Calculated properties

We ran PET-OMAD-S (machine-learned potential) on monoclinic KLaAl2As2 in Pm and found that its incompressibility is 24 GPa. When hexagonal Pb4SSe3 in P-6m2 is calculated with r2SCAN (remark: without LO-TO splitting), the maximum zone-center phonon frequency (no LO-TO splitting) is 177 1/cm. We ran PBEsol on a 2D slab of Cr3Se4 and found that its electronic density of states near the Fermi level (within about 0.2 eV) is 0.456 states/eV per atom, its spin polarization near EF is 93.03 % and its largest local spin magnetic moment μ_spin is 3.285 Bohr magnetons. We ran PBE+D3(BJ) on trigonal V2S3Se in P3m1 and found that its net spin moment is 0.3 μB/atom. When orthorhombic Pb2SnTiO6 in Pmm2 ((001) plane strained biaxially by +1.6%) is calculated with PBE, the conduction-band effective mass is 0.74 m_0. We ran PBEsol on cubic CoPt in Pm-3m and found that its net spin moment is 1.1 μB/atom. Experiment gives CoPt (L1_0, P4/mmm) a saturation moment per atom of 0.95 μB (sample only partially ordered, neutron diffraction). We ran PBE on rhombohedral Cu3TeS3Cl in R3m ((0001) plane strained biaxially by +0.8%) and found that its strain perpendicular to the (0001) plane is -0.552 %. When rhombohedral BiRuAl2O6 in R3 is calculated with HSE06, the calculated E_gap is 0.0 eV. We ran PBE on monoclinic InGaAl2O6 in Cm (-1% uniaxial deformation along [100]) and found that its conduction-band effective mass is 0.27 m_0. We ran MACE-MPA-0 (machine-learned potential) on cubic Ni2MgGe in Fm-3m and found that its E_form is -0.3 eV per atom. We ran PBE+D3(BJ) on HfZr3Se8 in P-3m1 (-0.8% biaxial strain in the (0001) plane) (remark: without LO-TO splitting) and found that its maximum zone-center phonon frequency (no LO-TO splitting) is 259 1/cm. When triclinic AlTaO4 in P1 (Cm chemical order, 62% hetero-pairs) is calculated with r2SCAN, the density is 6.064 g/cc and the average nearest-neighbour interatomic distance is 1.807 Å. In the lab, AlTaO4 (alumotantite, Pbcn) shows a density of 7.47 g/cm³. When orthorhombic Sc2Fe4Al3B3 in Cmcm is calculated with PBE, the cell volume per atom is 12 Å3/atom. When trigonal CaH12O6I2 in P321 is calculated with SevenNet-l3i5 (machine-learned potential), the incompressibility is 16 GPa. We ran LDA on trigonal Al2S3 in P-3m1 and found that its C33 is 42.51 GPa, its C44 is 7.26 GPa and its Poisson's ratio from the Hill-averaged bulk and shear moduli is 0.271. We ran PET-OMAD-S (machine-learned potential) on tetragonal KTi2CP in P4mm and found that its C11 is 108.9 GPa, its C12 is 68.91 GPa, its C13 is 18.54 GPa, its C33 is 58.73 GPa and its C44 is -0.26 GPa.